DFT results

r²SCAN+rVV10//rev-vdW-DF2 predicts that the reaction Ru(cyclo[C(CHCH3)CHCHCHCH])(dmpd)* → Ru(dmpd)* + cyclo[C(CHCH3)CHCHCHCH]* on Ru(0001) (dmpd: 2,4-dimethylpentadienyl) (remark: this method puts whole depositions too far uphill) has a ΔE of reaction with adsorbates at infinite separation of -0.40 eV.